DFT results

alpha-quartz SiO2 (space group P3221), Li-C pair (Li_i–C_O), μ_tot(q = +1) = 2 μB, μ_tot(q = 0) = 1 μB, q = 0 in a metastable atomic configuration by DD-r2SCAN (remark: the pair isn't bound at some charges; such values missed their lab check) -> E_rel (q = +1, from the q = 0 geometry) 1.36 eV, S (q = +1, from the q = 0 geometry) 23, ħω_eff, charge state q = +1, along the +1/0 configuration coordinate 51 meV, E_rel (q = 0, from the q = +1 geometry) 1.41 eV, S (q = 0, from the q = +1 geometry) 22, ħω_eff, charge state q = 0, along the +1/0 configuration coordinate 55 meV
4H-SiC, H-B pair (H_i–B_C), C_k site, net magnetic moment 1 μB when the charge is -1 and 0 μB when it is -2 by HISS (remark: one charge is never the lowest (negative U); the pair isn't bound at some charges; from an extrapolated curve; such values missed their lab check) -> E_rel (q = -2, from the q = -1 geometry) 1.96 eV
monoclinic Ga2O3, vacancy-Ca pair (V_Ga–Ca_Ga), at Ga sites with 4 O neighbors (average 1.84 Å) and 4 O neighbors (average 1.84 Å), spin moment 3 μB in the +3 charge state and 4 μB in the +2 charge state by HSE06 (remark: it has rearranged away from the named sites; the same atoms are lower as another defect; the spin is unsure; one charge is never the lowest (negative U); from an extrapolated curve; such values missed their lab check) -> E_rel (q = +3, from the q = +2 geometry) 3.14 eV, E_rel (q = +2, from the q = +3 geometry) 4.27 eV
diamond cubic Si (space group Fd-3m), Al on Si's site next to In on Si's site, net spin 0 μB at charge 0 and 1 μB at charge -1 by r2SCAN (remark: such values missed their lab check) -> E_rel (q = 0, from the q = -1 geometry) 0.13 eV, S (q = 0, from the q = -1 geometry) 6.2, ħω_eff, charge state q = 0, along the 0/-1 configuration coordinate 20 meV, E_rel (q = -1, from the q = 0 geometry) 0.17 eV, S (q = -1, from the q = 0 geometry) 6.6, ħω_eff, charge state q = -1, along the 0/-1 configuration coordinate 26 meV